Q: What does r2SCAN+rVV10 give for TiI₄ on fluorinated alpha-Al₂O₃(0001) with 15.3 bridge-bonded F per nm² (non-dissociative adsorption, θ = 0.73 nm⁻²)?
A: The smallest interatomic distance between non-bonded adsorbate I and surface F atoms is 3.56 Å and the largest adsorption-induced change in I-Ti bond length is 0.002 Å.